{"formula": "Nb5Ga13", "sg": "Cmmm", "xc": "r2SCAN", "Nb 4d PDOS per atom integrated over occupied states": 4.5, "occupied Nb 4d band centre relative to EF [eV]": -2.24, "Ga 4s PDOS per atom integrated over occupied states": 1.0, "occupied Ga 4s band centre relative to EF [eV]": -6.66, "Ga 4p PDOS per atom integrated over occupied states": 2.0, "occupied Ga 4p band centre relative to EF [eV]": -3.86}